## α-cristobalite SiO₂(101) slab with single (Q3) silanols at a coverage of 4.9 nm⁻², C atom (bonded to H, 2 C and La; one of 12 alike) of intact adsorbed La(iPrCp)3, surface coverage 0.61 nm⁻²
PBEsol ΔSCF on r2SCAN+rVV10 geometries results
remark: not checked against measurements; less sure, as electrons probably drifted into a level that the hole pulls down
core-level C 1s binding-energy shift (relative to C bonded to H, 2 C and La in gaseous La(iPrCp)3, a mean over 12 such atoms): -0.42 eV

## α-Al₂O₃ (0001) (hydroxylated, bridging OH: 15.3 nm⁻²), C atom (in a molecule with no bond to the surface; bonded to 3 H and C; one of 2 alike) of intact adsorbed Hf(MeCp)2Me(OMe), surface coverage 0.73 nm⁻²
r2SCAN ΔSCF on r2SCAN+rVV10 geometries results
remark: not checked against measurements
core-level C 1s binding-energy shift (relative to C bonded to 3 H and C in gaseous Hf(MeCp)2Me(OMe)): -1.01 eV
initial-state part of the C 1s shift (relative to C bonded to 3 H and C in gaseous Hf(MeCp)2Me(OMe)): -0.25 eV
final-state (screening) part of the C 1s shift (relative to C bonded to 3 H and C in gaseous Hf(MeCp)2Me(OMe)): -0.76 eV

## F-terminated m-HfO₂(-111) (18.3 F nm⁻²), C atom (bonded to 3 H and N; one of 3 alike) of intact adsorbed NMe3, surface coverage 0.76 nm⁻²
PBEsol ΔSCF on r2SCAN+rVV10 geometries results
remark: not checked against measurements; the surface is metastable, as it has a lower form; a bond of the surface opens
core-level C 1s binding-energy shift (relative to C bonded to 3 H and N in gaseous NMe3): 0.69 eV